- SiZr in Cmcm, No. 63, additional atom of zirconium, occupying a Si site after displacing its Si atom: PBEsol + defect scattering theory (remark: not checked against measurements; may not be converged with the cell's size; less reliable, as a host atom has left its site) average residual resistivity per at.% over crystal directions, dilute limit 69.9 μΩ cm per at.%
- Al3Sc in Pm-3m, No. 221, vacancy–carbon complex (V_Al–C_i): LAK + defect scattering theory (remark: not checked against measurements) dilute-limit defect resistivity per at.% 18.2 μΩ cm per at.%
- CoSi2 in Fm-3m, No. 225, vacancy–chromium complex (V_Co–Cr_i), in a hole beside the vacant site: RPBE + defect scattering theory (remark: not checked against measurements; it's magnetic in only some functionals) dilute-limit defect resistivity per at.% 22.4 μΩ cm per at.%
- AlCu in C2/m, No. 12, rearranged defect that started as H on the Al site, starting from Al Wyckoff 4i (nearest neighbor Cu, 2.50 Å), monoclinic β = 125°: LAK + defect scattering theory (remark: not checked against measurements; a host atom left its site as it relaxed) average residual resistivity per at.% over crystal directions, dilute limit 7.29 μΩ cm per at.%
- Al3V in I4/mmm, No. 139, vacancy–carbon complex (v_V–C_i), Al3Ti-type structure: LAK + defect scattering theory (remark: not checked against measurements; only the initial slope, as a whole at.% may add far less; may not be converged with the cell's size; probably only metastable against splitting into two defects) average residual resistivity per at.% over crystal directions, dilute limit 886 μΩ cm per at.%
- TiSi2 in Fddd, interstitial H next to a vacancy of Ti, with a the shortest axis and c the longest: r2SCAN + defect scattering theory (remark: not checked against measurements) average residual resistivity per at.% over crystal directions, dilute limit 30.1 μΩ cm per at.%, a-axis residual resistivity per atomic percent in the dilute limit 30.5 μΩ cm per at.%, b-axis residual resistivity per atomic percent in the dilute limit 26.7 μΩ cm per at.%, c-axis residual resistivity per atomic percent in the dilute limit 33.2 μΩ cm per at.%
- RhSi in Pnma, No. 62, P on Si's site near Si on Rh's site: RPBE + defect scattering theory (remark: not checked against measurements; only the initial slope, as a whole at.% may add far less) average residual resistivity per at.% over crystal directions, dilute limit 233 μΩ cm per at.%
- HfSi in Pnma, No. 62, additional atom of hafnium, occupying a Si site after displacing its Si atom: r2SCAN + defect scattering theory (remark: not checked against measurements; only the initial slope, as a whole at.% may add far less; less reliable, as a host atom has left its site; spin-orbit coupling would change it) average residual resistivity per at.% over crystal directions, dilute limit 124 μΩ cm per at.%, a-axis residual resistivity per atomic percent in the dilute limit 121 μΩ cm per at.%, b-axis residual resistivity per atomic percent in the dilute limit 112 μΩ cm per at.%, c-axis residual resistivity per atomic percent in the dilute limit 140 μΩ cm per at.%
- AlSc in Pm-3m, No. 221, vacancy–oxygen complex (V_Sc–O_i): r2SCAN + defect scattering theory (remark: not checked against measurements; may not be converged with the cell's size) dilute-limit defect resistivity per at.% 22.4 μΩ cm per at.%
- AuAl in P21/m, rearranged defect that began as N on Au's site, begun on the 2e Au site whose nearest neighbor is Al at 2.59 Å, cell with β = 92°: RPBE + defect scattering theory (remark: not checked against measurements; a host atom left its site as it relaxed) average residual resistivity per at.% over crystal directions, dilute limit 26.7 μΩ cm per at.%
- Al2Ti in Cmmm, No. 65, vacancy–oxygen complex (V_Al–O_i), Al(2d) vacancy, b > a: RPBE + defect scattering theory (remark: not checked against measurements) average residual resistivity per at.% over crystal directions, dilute limit 38.3 μΩ cm per at.%
- CaSi2 in R-3m, interstitial Cl next to a vacancy of Si, vacancy on the 6c Si site whose nearest neighbor is Si at 2.38 Å: PBEsol + defect scattering theory (remark: not checked against measurements) average residual resistivity per at.% over crystal directions, dilute limit 82.7 μΩ cm per at.%
- Al3Ni in Pnma, interstitial N next to a vacancy of Ni: r2SCAN + defect scattering theory (remark: not checked against measurements) average residual resistivity per at.% over crystal directions, dilute limit 43.3 μΩ cm per at.%, a-axis residual resistivity per atomic percent in the dilute limit 47.0 μΩ cm per at.%, b-axis residual resistivity per atomic percent in the dilute limit 34.1 μΩ cm per at.%, c-axis residual resistivity per atomic percent in the dilute limit 48.7 μΩ cm per at.%
- NbSi2 in P6_222, No. 180, vacancy–hydrogen complex (V_Nb–H_i): PBEsol + defect scattering theory (remark: not checked against measurements) average residual resistivity per at.% over crystal directions, dilute limit 69.6 μΩ cm per at.%
- Cu in Fm-3m, No. 225, vacancy–hydrogen complex (V_Cu–H_i): RPBE + defect scattering theory dilute-limit defect resistivity per at.% 3.04 μΩ cm per at.%
- Al2Sc in Fd-3m, No. 227, vacancy–nitrogen complex (V_Sc–N_i): LAK + defect scattering theory (remark: not checked against measurements; only metastable, as the same atoms are lower as a pair) dilute-limit defect resistivity per at.% 44.2 μΩ cm per at.%